We ran HISS on a two-dimensional crystal of Pd₂Se₃ and found that its electron affinity (EA) is 4.3 eV.

We ran PET-OMAD-S+D3(BJ) (machine-learned potential) on AlPSe₃ [R3] and found that its elastic constant C44 is 13.76 GPa and its Poisson's ratio (Voigt–Reuss–Hill average) is 0.319.

When a neutral Nb-site vacancy (V(Nb)) (next to 6 Mo and 2 Rh) in RhMo₅Nb₆ [C2/m] (cell size N_atoms = 24) is calculated with HSE06, the density of states within about 0.4 eV of the Fermi energy is 0.629 states/eV per atom.

When Cu2ZnSiO4 [C2/m] is calculated with r2SCAN, the heat of formation is -1.6 eV per atom.

When the (101̄0) surface plane of InPt₂Ca [P6₃/mmc] (slab thickness = 3.9 Å) is calculated with mBEEF (remark: doubtful), the density of states within about 0.2 eV of the Fermi energy is 0.581 states/eV per atom.

We ran r2SCAN+rVV10 on the (110) surface plane of AgAuTiMg [F4̄3m] (slab thickness = 9.1 Å) and found that its surface energy σ is 1.5 J m-2.

We ran r2SCAN on TaV3Mo2Os2 [Pn-3m] and found that its mean atomic volume is 15 Å3/atom.

We ran r2SCAN+rVV10 on MnSrCs₂Br₆ [P3̄m1] and found that its largest on-site spin moment is 4.607 μ_B.

We ran r2SCAN+rVV10 on a two-dimensional crystal of V₂Sn₂PtSe₁₀ [Cm] (number of layers: 1) (remark: not the ground state) and found that its work function φ is 5.9 eV.

We ran HSE06 on the (001) surface plane of Ni₄YbP₂ [P4₂/mnm] (slab thickness = 8.8 Å) and found that its work function φ is 4.1 eV.

When RbF₂ [I4/mmm] is calculated with r2SCAN, the G_VRH is 11.79 GPa, the modulus of elasticity (Hill average) is 30.38 GPa, the elastic constant C11 is 40.42 GPa, the elastic constant C12 is 22.88 GPa, the elastic constant C13 is 9.33 GPa and the elastic constant C33 is 50.92 GPa.

When CaSn2S5 [P-1] is calculated with HSE06, the heat of formation is -0.8 eV per atom.

When Ca2MnTaO6 [P21/m] is calculated with HSE06, the calculated energy band gap is 1.7 eV.

When MnFe2CoNi2 [P4mm] is calculated with PBEsol (remark: without LO-TO splitting), the highest-frequency Γ mode without LO–TO splitting is 297 cm^-1.

We ran MACE-MPA-0 (machine-learned potential) on a neutral Ga-site vacancy (V(Ga)) (site 5 of 5) in AlGa₅InSb₇ [Cm] (28-atom supercell, elemental reference states) and found that its defect formation enthalpy ΔH_f is 1.6 eV.

When As on the S site (As(S)) (site 2 of 3) in In₆TeS₃Se₂ [P3m1] (1/9 substitution) is calculated with PBEsol (remark: doubtful: it includes the strain energy of another functional's geometry), the substitution energy is 1.4 eV.

We ran TASK on Sc substituting for Zr in MgLa2ZrO6 [P21/c] (1 in 4) and found that its total spin moment per cell is 1.001 μ_B and its largest on-site spin moment is 0.087 μ_B.

We ran r2SCAN on YLa₃Si₄ [Amm2] and found that its average distance d_avg from Y to the 6 nearest atoms is 3.088 Å.

When the (101) surface plane of Mo₃Nb₂Ta [P4/mmm] (slab thickness = 6.1 Å) is calculated with HSE06, the calculated energy band gap is 0.0 eV.

When the (100) surface of Ti2Ni2Sn [P42/mnm] (10.1 Å film) is calculated with GAM, the work function φ is 3.7 eV.

When Ag₂Au₃In₅Ni₂ [Imm2] is calculated with LDA, the density of states within about 0.4 eV of the Fermi energy is 0.400 states/eV per atom.

When Hg substituting for Ag (site 1 of 2) in Ag2CuAsS4 [I-4] (1 in 8) is calculated with HSE06 (remark: doubtful: it includes the strain energy of another functional's geometry), the substitution energy is 1.3 eV.

When WSi₂C₃ [Imm2] is calculated with PBEsol, the heat of formation is 0.3 eV per atom.

When the (100) surface of AgCuAl2Se4 [I-42m] (5.6 Å film) is calculated with r2SCAN+D3(BJ) (remark: doubtful: it includes the strain energy of another functional's geometry), the surface energy σ is 1.1 J m-2.

When P on the O site (P(O)) (4-fold site) in CaGeO₃ perovskite [Pnma] (1/24 substitution) is calculated with r2SCAN, the total spin moment per cell is 1 μ_B and the largest on-site spin moment is 0.421 μ_B.

When MgZn3S2Se2 [Pm] is calculated with PBEsol, the average distance d_avg from Se to the 4 nearest atoms is 2.469 Å.

When Pd₂YSi [P6₃/mmc] is calculated with PBEsol+DMFT, the calculated energy band gap is 0.0 eV.

When Ti₃SiGe₅ [C2] is calculated with r2SCAN-L (remark: doubtful: it includes the strain energy of another functional's geometry), the excess enthalpy over a mechanical mixture of P6222 TiSi₂ and P6222 TiGe₂ is 12.02 meV per atom.

When the (110) surface plane of zircon-type VScO₄ [I4₁/amd] (slab thickness = 12.0 Å) is calculated with r2SCAN+D3(BJ)-ATM (remark: doubtful: it includes the strain energy of another functional's geometry), the surface energy σ is 1.0 J m-2.

We ran WC on the (010) surface plane of TiLi₂O₃ [C2/c] (slab thickness = 12.8 Å) and found that its ionization energy is 6.2 eV.

When Sn substituting for Bi (site 2 of 2) in ScBi2InO6 [R3] (1 in 8) is calculated with mTASK, the total spin moment per cell is 1 μ_B and the largest on-site spin moment is 0.398 μ_B.

When vanadium on the Nb site in 2H-NbS₂ (1/8 substitution) is calculated with rVV10, the density of states within about 0.4 eV of the Fermi energy is 0.629 states/eV per atom, the spin polarization P close to the Fermi level is -5.03 % and the largest on-site spin moment is 1.137 μ_B.